Calculated properties

LAK on r²SCAN geometries gives an O atom (bonded to 1 In and 3 Zn; 3.51 Å from the defect) at an O vacancy holding one H (charge -1; as H on metal; the missing O was bonded to 1 Ga and 3 Zn; nearest metals Zn at 2.0 Å, Ga at 2.0 Å, In at 2.1 Å, Zn at 2.8 Å and Ga at 2.9 Å) in amorphous InGaZnO4 (cooled at 3 K/ps) (remark: such values missed their lab check; a learned potential made the glass; metals trap two of the electrons, and in HSE06 such forms are almost never as stable as charge +1) a quadrupole coupling C_Q of ¹⁷O of 3.77 MHz.